First-principles data

With r2SCAN meta-GGA, we obtain for tetragonal ErCoB (space group P4/nmm) a shear modulus of 73 GPa and a Young's modulus of 175 GPa.

Calculations on monoclinic AgCdGaS₃ (space group Cm) with r²SCAN+rVV10 yield a shear modulus of 16 GPa and a Young's modulus of 45 GPa.

Calculations on orthorhombic CaNi₂Ga₃ (space group Cmcm) with r2SCAN meta-GGA yield a shear modulus of 46 GPa and a Young's modulus of 119 GPa.

Calculations on CaPdSn2 (space group Cmcm) with r2SCAN meta-GGA yield a shear modulus of 27 GPa and a Young's modulus of 70.4 GPa.